Computed values

With PBEsol, we obtain for NaScTe₂ (No. 140) (under 1 GPa pressure) an electron effective mass of 0.59 m0.

With PBE, we obtain for WMoO₆ (No. 99) (under 4.5 GPa pressure) an average volume per atom of 13.9 A^3/atom.

Calculations on Al₃PAsSb (No. 156) (+0.75% [0001]/[112̄0] shear strain) with r2SCAN yield a strain energy of 0.153 meV per atom and a stress in shear of 0.272 GPa.

With PET-OMat-S (machine-learned potential), we obtain for magnesium telluride (No. 216) an aggregate compressional wave velocity VP of 3.369 km/s, a transverse acoustic velocity vT in polycrystalline form of 1.535 km/s and an elastic-constant Debye temperature TD of 158.1 K.

Calculations on CdAgPO₄ (No. 63) with PBEsol yield an electron effective mass of 0.35 m0.

With Tersoff (force field), we obtain for SiGe (P21/m) (-2% biaxial strain in the (001) plane) a strain energy of 10.51 meV per atom and a mean in-plane stress (negative in compression) of -4.066 GPa.

Calculations on HgZnSe₂ (No. 156) with PBEsol yield a lowest q = 0 optical phonon frequency ν_opt (minus sign if imaginary) of 29.97 cm^-1.

Calculations on MgCdZn₂O₄ (No. 160) (+1.5% (112̄0) biaxial strain) with MACE-MPA-0+D3(BJ) (machine-learned potential) yield an average volume per atom of 13.3 A^3/atom.